First-principles data

Task: estimate the PBEsol result for the (110) surface of RhZnSn (F-43m) (8.6 Å film).
Answer: surface energy 1.14 J/m2

Task: estimate the HSE06 result for a (11-20)-oriented film of Ba3Au (t ≈ 14 Å, outermost Au atoms replaced with Pd).
Answer: computed band gap 0.00 eV

Task: estimate the PBEsol result for trigonal CsRbMgFeH6 (P3m1, trigonal) (remark: doubtful).
Answer: hole mass (harmonic mean over directions) 8.403 m_e

Task: estimate the r2SCAN result for orthorhombic InAl4AsSb2P2 (Imm2, orthorhombic) (remark: doubtful).
Answer: mean electron mass 0.37 m_e